We ran r2SCAN on the (201) surface of Sc2Hf2N3 (C2/m) and found that its work function Φ is 2.88 eV. When Rb2K12Se7 (P-6) is calculated with HSE06, the calculated energy band gap is 2.66 eV. We ran r²SCAN+rVV10 on Cs4As3 (Cmcm) and found that its shear modulus is 7 GPa and its Young's modulus is 19 GPa. When Mg2SnSe4 (Pnma) is calculated with r²SCAN+rVV10, the maximum directional lattice thermal conductivity at 300 K from the Boltzmann transport equation with r2SCAN is 2.79 W/m-K. We ran r2SCAN on ScTi3 (P63/mmc) and found that its crystallographic density Dx is 4.14 g/cm³, its decomposition energy (negative if stable) is 75 meV atom⁻¹, its cohesive energy per atom is 4.43 eV per atom and its N(EF) is 0.84 per eV per atom. When TaAu3 (P4/mmm) is calculated with r2SCAN, the net magnetization is 0.00 μ_B/atom. When Bi2Te2S (R-3m) is calculated with r²SCAN+rVV10, the maximum directional lattice thermal conductivity at 300 K from the Boltzmann transport equation with r2SCAN is 2.87 W/m-K. We ran PBEsol on Sc4TiN5 (I4/m) and found that its average volume per atom is 10.7 Å³/atom. When NaYIrO4 (P21/c) is calculated with r2SCAN, the bulk modulus is 117 GPa. When In3Te2Se2 (C2/m) is calculated with PBEsol, the net magnetization is 0.00 μ_B/atom. We ran a photodiode's simulation (drift-diffusion, with HSE06's gap and carriers and r²SCAN+rVV10's spectrum) on Ba2CeAg2S5 (C2/m) (remark: for evenly absorbed light, since the calculation absorbs none) and found that its photodiode 3 dB bandwidth is 0.076 GHz and its saturation photocurrent density is 16.0 A/cm². When rhombohedral Bi2Se3 (R-3m) is calculated with optB86b-vdW, the net magnetization is 0.00 μ_B/atom. We ran linear response in r²SCAN on Zr8C3N4 (C2/m) and found that its electron-phonon coupling parameter λel-ph is 0.287. We ran r²SCAN, intrinsic part, bands filled at 300 K on padmaite (BiPdSe) and found that its σSH (r2SCAN, spin ∥ spin current) is 48 ħ/e S/cm and its spin Hall conductivity σSH from the r2SCAN meta-GGA is 470 ħ/e S/cm. We ran anisotropic Eliashberg theory in r²SCAN on Nb2NiSi2 (C2/m) (spin-orbit: if heavy) and found that its anisotropic Eliashberg Tc (r2SCAN, with any spin-orbit correction) is 0.0 K. When a (103)-oriented surface of Ba2MnZn2Sb2O2 (I4/mmm) is calculated with r2SCAN, the work function Φ is 2.66 eV.